According to PBEsol+U+V (U and V by linear response), Mg₃Fe₉O₁₆ (space group I4̄2d, tetragonal) (element: Fe) has a highest PBEsol+U+V on-site magnetic moment of 3.97 Bohr magnetons.